Computed values

gaseous GaCl2(NC4H8), name: dichloro(pyrrolidino)gallium by binary-encounter-Bethe (BEB) theory on Hartree-Fock orbitals with an ωB97M-V threshold (remark: not checked against measurements) => Maxwell-averaged electron ionisation rate coefficient ⟨σv⟩ at T$_e$ = 2 eV 4.1e-16 m³/s, Maxwell-averaged electron ionisation rate coefficient ⟨σv⟩ at T$_e$ = 3 eV 3.4e-15 m³/s, Maxwell-averaged electron ionisation rate coefficient ⟨σv⟩ at T$_e$ = 5 eV 2.4e-14 m³/s, Maxwell-averaged electron ionisation rate coefficient ⟨σv⟩ at T$_e$ = 10 eV 1.3e-13 m³/s
V_O plus 2 N replacing 2 neighboring O, near the a-Al$_2$O$_3$/a-InGa$_3$Zn$_2$O$_8$ heterointerface, 0.3 Å into the amorphous InGa3Zn2O8 from interface 1 by r2SCAN (remark: one site in one model; one charge is only metastable; includes a wider rearrangement of the stack; the same calculation in HSE06 missed its lab check) => thermodynamic transition level ε(+3/+2) relative to the valence band maximum of amorphous InGa$_3$Zn$_2$O$_8$ 1.80 eV
GaAs, pair made of a Ga vacancy defect and an Al dopant on a Ga site, in the lowest form on its migration path by HSE06 (remark: a rival form or path lies close; the same calculation in r2SCAN missed its lab check) => algebraically smallest eigenvalue of P$_{ij}$, the elastic dipole tensor, in the -3 charge state with E$_F$ at the valence-band edge (positive if the crystal expands) -6.3 eV, intermediate principal value of the elastic dipole tensor (positive = expansive) for charge state -3, Fermi level at the VBM -6.1 eV, largest principal value of the elastic dipole tensor in charge state -3 with the Fermi level at the VBM (positive for lattice expansion) -6.0 eV
thermal atomic layer deposition of CoSi on the Co/Si-terminated (100) surface of CoSi by sequential exposure to Co(acac)3, Si$_2$Cl$_6$ and H$_2$, doses: 10 Pa for 2 s then 100 Pa for 10 s then 100 Pa for 10 s, with 5 s purges, acac: acetylacetonate by a mean-field microkinetic model on rev-vdW-DF2 (worse than guessing on published processes) (remark: this model missed its lab check; the model has no sink for the precursor's carbon, so any that stays limits growth; some by-products' volatility is assumed; self-limited growth, off the film's composition) => net growth per cycle (GPC) of Co at 400 °C 0.78 atoms/nm², net growth per cycle (GPC) of Si at 400 °C 0.27 atoms/nm²
hydroxylated anatase TiO$_2$(001) slab with 4.7 terminally bound OH per nm² of surface, surface O atom (bonded to Ti, and to Ti of the adsorbate; accepting an H bond from O; 0.3 Å below the adsorbate-free surface's top heavy atom) beside the adsorbed product of the step O-H* + O-Ti(NMe2)3* → (O)2Ti(NMe2)2* + HNMe2 (earlier: Ti(NMe2)4 binds at O-H and loses NMe2 as HNMe2), coverage 0.78 per nm² by PBEsol ΔSCF on r2SCAN+rVV10 geometries (remark: its lab check passed, but had no case like this; the real surface's full reconstruction is left out; the product may have lower forms) => O 1s core ionization energy (relative to the vacuum level of the surface with no adsorbate, calibrated using one experimental peak) 535.91 eV, O 1s CLS relative to the substrate component 0.23 eV
the reaction Rh(cyclo[CCHCHCHCH])(CH2CHCHCH2)* → Rh(CH2CHCHCH2)* + cyclo[CCHCHCHCH]* on Rh(211) by r2SCAN+rVV10//rev-vdW-DF2 (remark: this method puts whole depositions too far uphill; the slab's lower magnetic state isn't used) => reaction energy for separately adsorbed reactants and products -0.20 eV
Al(N(CH$_3$)$_2$)Br$_2$* → AlBr$_2$* + N(CH$_3$)$_2$* on the Al-terminated γ-TiAl(110) surface by harmonic transition-state theory on rev-vdW-DF2 (remark: this method missed its lab check on barriers) => log₁₀ of the forward rate constant k$_f$ (s⁻¹) at 200 °C 4.7, log₁₀ of the forward rate constant k$_f$ (s⁻¹) at 300 °C 6.2, log₁₀ of the forward rate constant k$_f$ (s⁻¹) at 400 °C 7.3, base-10 logarithm of the per-site reverse rate constant in s⁻¹ at 300 °C and unit coverages 8.3, log10 of the reaction probability per gas-surface collision at 300 °C 0.0
AlF$_3$* on Al/Ni-terminated NiAl(110) by rev-vdW-DF2 (remark: this method missed its lab check) => energy of adsorption (negative = exothermic) -1.89 eV, formation energy relative to Al(s), HF(g) and H$_2$(g) -5.62 eV
the first transition state in the aqueous oxidation of the Ge-Si bond of Ge(SiH3)(OH)2-SiH3 (a cluster model of SiGe) by HO2⁻, 2 further explicit waters, etchant at 1 mol/L, multistep oxidation; at this point: Ge-O forms by ωB97M-V/SMD//B3LYP-D4 => WBI of the Ge–Si bond to the leaving group 0.93, partial charge on the central Ge from IAO population analysis 0.86 e, q$_{IAO}$(leaving Si) 0.39 e, Wiberg bond order of the Ge–O bond being formed 0.10
hydroxylated alpha-phase Al$_2$O$_3$ (0001) with 15.3 × 10¹⁴ bridging OH groups per cm², Al atom (in C4H10AlO; bonded to O and C, and to 2 O of the surface) of the adsorbed product of the step O-H* + AlMe2(OiPr) → O-AlMe(OiPr)* + CH4, coverage 0.73 per nm² by PBEsol ΔSCF on r2SCAN+rVV10 geometries (remark: its lab check passed, but had no case like this; the product may have lower forms) => Al 2p3/2 CLS relative to the substrate component -0.03 eV
Ni, Be substitutional by RPBE => local magnetic moment on the solute atom 0.0 μB, difference in total spin moment between the defective and perfect supercells, M(defect) − M(perfect) -1.6 μB
SiO$_2$ (amorphous, surface OH: 4.1 nm⁻²), band of the symmetric C-H stretch of CH3 bonded to N (3 modes per cell) at the reacting site before the step O-H* + O-Hf(NEtMe)3* → (O)2Hf(NEtMe)2* + HNEtMe (earlier: Hf(NEtMe)4 binds at O-H and loses NEtMe as HNEtMe), 1.5 nm² cell by r2SCAN+rVV10 (remark: such values missed their lab check in r2SCAN+rVV10; one small patch, and a learned potential made the glass) => intensity-weighted band centre (harmonic) 2951 cm⁻¹, anharmonicity-corrected wavenumber (Morse model) 2817 cm⁻¹, harmonic frequency of the deuterated isotopologue (D replacing H) 2122 cm⁻¹
3C-SiC in F-43m, W on C's site, in the growth that favours it most, with chemical potentials relative to the elements of -0.15 eV for W and -0.2 eV for C by r2SCAN with HSE06 band edges + a polaron self-interaction correction (remark: not checked against measurements) => formation energy E$_f$ of the defect with charge +1 for a Fermi level at the top of the valence band 7.04 eV
gas-phase reaction LaH3 + NH3 → LaH2(NH2) + H2 by ωB97M(2)//PBE0-D3(BJ) (remark: not checked against measurements) => 298 K reaction enthalpy -108.5 kJ/mol
polar orthorhombic (Pca21) ZrO2 with Lu on 12.5% of the cation sites and Ta on 12.5% of the cation sites, stress-free, one quasi-random Zr24Lu4Ta4O64 cell by r2SCAN+rVV10 => effective coordination number of lutetium 6.7, average bond length of Lu 2.227 angstrom, effective coordination number of zirconium 6.7, average bond length of Zr 2.145 angstrom, effective coordination number of tantalum 6.5, average bond length of Ta 2.040 angstrom
amorphous Ga-Zn oxide (Ga:Zn = 5:1), O atom (bonded to 3 Ga; 2.52 Å from the defect) at interstitial H (charge -1; as H on metal; nearest metals Ga at 1.5 Å, Ga at 1.8 Å, Ga at 3.0 Å, Ga at 3.1 Å and Ga at 3.2 Å) by r2SCAN (remark: such values missed their lab check; a learned potential made the glass; usually not the lowest form at this charge) => nuclear quadrupole coupling constant C_Q of ¹⁷O 5.67 MHz, electric-field-gradient (EFG) asymmetry η 0.40
cyclo[C(CH2CH3)CH2CH2CH2CH2] adsorbed on Co(0001) by rev-vdW-DF2 => net Bader charge of the adsorbate -0.22 e, Δφ on adsorption at 0.85 nm² per adsorbate -1.01 eV, maximum harmonic vibrational wavenumber of the adsorbate 3006 cm⁻¹
Nb in Im$\bar{3}$m, in tension along [110], other stresses relaxed by r2SCAN (remark: the structure may change to another form before the highest stress; past the first instability in r2SCAN) => length of the most stretched Nb–Nb bond at 30% tensile strain 3.411 angstrom, length of the most stretched Nb–Nb bond at 32.5% tensile strain 3.460 angstrom, length of the most stretched Nb–Nb bond at 35% tensile strain 3.509 angstrom, length of the most stretched Nb–Nb bond at 37.5% tensile strain 3.559 angstrom, length of the most stretched Nb–Nb bond at 40% tensile strain 3.610 angstrom, length of the most stretched Nb–Nb bond at 42.5% tensile strain 3.661 angstrom
inward hydrogen diffusion at RuAl(100) (Al-terminated), the most weakly bound atom of an adsorbed layer of 9.8 H atoms/nm² (7 per cell), with the others left on the surface, from its most stable site on the surface to that up to 2.15 Å deep, no tunneling by r2SCAN+rVV10 + harmonic transition-state theory on rescaled rev-vdW-DF2 geometries and vibrations (remark: not checked against measurements) => log₁₀(k/s⁻¹) at 200 °C 0.8, log₁₀(k/s⁻¹) at 300 °C 2.9, log₁₀(k/s⁻¹) at 400 °C 4.4
β-Si$_3$N$_4$, pair made of a Si vacancy defect and a C dopant on a Si site, charge 0, spin 1, about C1 symmetry, nucleus: Si with 4 N at 1.72 to 1.74 Å, 1.72 Å from the atom with the most spin by r2SCAN on HSE06 geometries (remark: the ground state is unsure; the isotropic part lacks core polarization) => ²⁹Si isotropic hyperfine coupling constant 13.9 MHz, ²⁹Si anisotropic hyperfine parameter b (with A∥ = a + 2b) -0.61 MHz
diamond cubic Si in Fd-3m, vacancy of Si next to interstitial H, charge 0, Cs symmetry, local vibrational mode: the 2nd highest of 3, a bend or wag of H across its bond to Si by r2SCAN => fraction of the mode's kinetic energy localized on the defect's H atom 0.81, mode KE fraction on one Si (1.49 Å from defect H) 0.08, angle between ⟨110⟩ and the displacement of the defect H atom 2 degrees
bare (0001) face of ruthenium, trichloro(cyclopentadienyl)hafnium adsorbed on a full inhibitor layer of acetic acid (bound by AcOH → C2H3O2* + ½ H2; 7.6 per nm²), less one molecule per cell,, 1.57 nm² cell by rev-vdW-DF2//r2SCAN+rVV10 (remark: not checked against measurements) => molecular adsorption energy, E(surface + molecule) − E(surface) − E(molecule) -0.34 eV
bare (111) face of copper, reaction Hf(NMe2)4 → Hf(NMe2)3* + NMe2* (Hf(NMe2)4 = tetrakis(dimethylamido)hafnium) at a full inhibitor layer of 1,3-dimethylimidazol-2-ylidene (bound by IMe → C5H7N2* + ½ H2; 3.4 per nm²), less one molecule per cell,, 1.48 nm² cell, gas at 10 Pa by transition-state theory on r2SCAN+rVV10 (remark: not checked against measurements; the inhibitors move aside, over an unknown barrier; the product can fall back, so it assumes a further step that takes 1 s; with estimated vibrations) => log₁₀ of the net reaction rate per surface site (s⁻¹) at 150 °C, side reactions ignored -34.9, log₁₀ of the net reaction rate per surface site (s⁻¹) at 250 °C, side reactions ignored -31.8, log₁₀ of the net reaction rate per surface site (s⁻¹) at 350 °C, side reactions ignored -29.6
a-InGaZnO$_4$ functionalized with OH at 6.9 groups/nm², surface Ga atom (bonded to 4 O, and to O of the adsorbate; 1.1 Å below the adsorbate-free surface's top heavy atom) beside the adsorbed product of the step O-WF5* + H2O → O-WF4(OH)* + HF (earlier: WF6 binds at O-H and loses F as HF), coverage 0.86 per nm² by r2SCAN ΔSCF on r2SCAN+rVV10 geometries (remark: its lab check passed, but had no case like this; one small patch, and a learned potential made the glass; the surface is metastable, as it has a lower form; the product may have lower forms) => Ga 2p3/2 CLS relative to the substrate component 0.62 eV, ΔBE_initial(Ga 2p3/2) vs. substrate peak 0.12 eV, core-hole screening contribution to the Ga 2p3/2 BE shift relative to the substrate signal 0.50 eV